We ran r²SCAN+rVV10 on the reaction H2Se(g) → SeH* + H* (dissociative adsorption) at neighbouring atoms of two dimers in one row (bare Si and bare Si) on H-terminated Si(001)-(2×1) except at the reaction site (2.36 nm² cell) and found that its bond distance of the new Se-Si bond in the product state is 2.30 Å and its bond distance of the new H-Si bond in the product state is 1.49 Å.